DFT results

Task: estimate the r2SCAN on HSE06 geometries result for magnesium at the germanium position (Mg_{Ge}) in quartz-type germanium dioxide (charge +2, spin 2, about C1 symmetry, nucleus: Ge with 4 O at 1.72 to 1.82 Å, 4.24 Å from the atom with the most spin) (remark: a lower, rearranged state exists; the ground state is unsure; the isotropic part lacks core polarization).
Answer: isotropic ⁷³Ge hyperfine constant 4.23 MHz and ⁷³Ge dipolar hyperfine constant T (A∥ = a_iso + 2T) 0.10 MHz

Task: estimate the r2SCAN-D4//ωB97X-D3(BJ) result for the gas-phase oxidative addition Ru(Me-amd)2(CO) + SiH2Cl2 → Ru(Me-amd)2(SiH2Cl)Cl(CO) (Me-amd: N,N'-dimethylacetamidinate) (remark: the same calculation in ωB97M-V missed its lab check on transition metals' reaction enthalpies; a species has a lower, rearranged form; the bond is only partly broken in the product).
Answer: ΔH_rxn at 298 K -57.4 kJ mol⁻¹

Q: What does RPBE//rev-vdW-DF2 give for PF₃/Rh(100) (remark: the same calculation in rev-vdW-DF2 missed its lab check)?
A: The adsorption energy ΔE_ads (exothermic negative) is -1.27 eV and the formation energy (gas-phase references: HF, PH₃, H₂) is -2.28 eV.

Task: estimate the harmonic transition-state theory on RPBE//rev-vdW-DF2 result for Cl loss from SiCl₄* to give SiCl₃* and Cl* on the Si-terminated (111) facet of NiSi₂ already carrying 13.0 Si adatoms per nm² (surface cell area 1.15 nm²) (remark: the saddle is mainly another motion than the bond's breaking; the reactant is unbound in this method, so this means little).
Answer: log10(k1/s⁻¹), forward step, T = 200 °C 3.2, log10(k1/s⁻¹), forward step, T = 300 °C 4.8 and log10(k1/s⁻¹), forward step, T = 400 °C 5.9

Q: What does rev-vdW-DF2 give for the Si-terminated HfSi(210) slab with SiI₃OCH₃ adsorbed (bulk axes b < c < a) (remark: this method missed its lab check; an adsorbate has partly split; some starts fell apart, so it may be short-lived)?
A: The adsorption energy ΔE_ads (exothermic negative) is -2.67 eV and the formation energy referenced to gas-phase CH₄, H₂O, SiH₄, HI and H₂ is -4.44 eV.

Q: What does B3LYP-D4/C-PCM give for the second transition state in the aqueous cleavage of the Si-Si bond of Si(OH)F-Si on an edge of a ten-atom cage cut from silicon and capped with H, as on a (100) face (a cluster model of silicon) by HF2⁻ with NH4⁺ (3 further explicit waters, etchant at 1 mol/L, its parts already together, associative path; at this point: Si-Si breaks)?
A: The silicon–silicon separation along the bond to the leaving group is 3.419 Å and the imaginary-mode frequency νi (magnitude) is 51 cm⁻¹.

Q: What does DD-PBE0 on HSE06 geometries give for manganese at the aluminum position (Mn_{Al}) in α-alumina in R3̄c (charge -1, spin 5/2, about C3 symmetry, nucleus: Al with 6 O at 1.90 to 1.93 Å, 2.76 Å from the atom with the most spin) (remark: the isotropic part lacks core polarization)?
A: The a_iso(²⁷Al) is -0.69 MHz and the b(²⁷Al) = (A∥ − A_iso)/2 is 0.87 MHz.

Q: What does HSE06 on r2SCAN geometries give for an O atom (bonded to 2 In and 1 Ga; 2.68 Å from the defect) at an O vacancy holding two H (charge 0; as two H on metals; the missing O was bonded to 2 In and 2 Ga; nearest metals Ga at 2.2 Å, In at 2.3 Å, In at 2.4 Å, Ga at 2.5 Å and In at 3.4 Å) in amorphous phase of In-Ga-Zn-O with 2:3:1 cation stoichiometry (remark: such values missed their lab check; a learned potential made the glass)?
A: The ¹⁷O QCC (C_Q) is 5.80 MHz.

Task: estimate the r2SCAN with a full core hole result for an O atom (neighbours Zn at 1.93 Å (which has 4 O), Zn at 1.96 Å (4 O), Zn at 2.00 Å (4 O), In at 2.15 Å (5 O)) in amorphous ternary oxide containing indium and zinc in a mole ratio of 1 to 5 (sample 3, generated by quenching, no defect introduced, smeared by 1 eV, energy axis anchored to the peak position measured for ZnO) (remark: not checked against measurements; a learned potential made the glass).
Answer: oxygen K-edge photoabsorption cross section at peak 1 of 5 0.83 Mb, σ_abs at O K-edge peak 2 of 5 0.89 Mb, O K-edge NEXAFS cross section at the 3rd of 5 maxima 1.06 Mb, peak absorption cross section σ_peak at the oxygen K edge (4th peak out of 5) 0.55 Mb and peak absorption cross section σ_peak at the oxygen K edge (5th peak out of 5) 0.49 Mb

Task: estimate the r²SCAN result for the complex formed by tungsten at the hafnium position and aluminum at the hafnium position (W_{Hf}–Al_{Hf}) in baddeleyite-type hafnium oxide (charge +1, atom: O with 1 W at 1.90 Å, 2 Hf at 2.14 to 2.20 Å and 1 O at 2.42 Å, 1.9 Å from the defect).
Answer: QTAIM atomic charge of O in the ground state -1.17 e and Δq_Bader(O) relative to the pristine bulk 0.18 e

Task: estimate the optB88-vdW//rev-vdW-DF2 result for NO/Ru(0001) precovered with hfac at a density of 1.3 nm⁻² (1.59 nm² cell, hfac: hexafluoroacetylacetonate) (remark: the same calculation in rev-vdW-DF2 missed its lab check on clean surfaces; the clean surface's cell may differ in width).
Answer: shift in adsorption energy vs. the clean surface (positive if weaker) -0.06 eV

Q: What does HSE06 ΔSCF on r2SCAN geometries give for the complex formed by a hydrogen interstitial defect and a cadmium vacancy (Hᵢ–V_{Cd}) in sphalerite-type cadmium telluride (charge -1, atom: Cd with 4 Te at 2.79 to 2.87 Å, 4.5 Å from the defect) (remark: such values missed their lab check, which had only other elements)?
A: The Cd 3d core-level shift relative to the perfect crystal is -0.40 eV.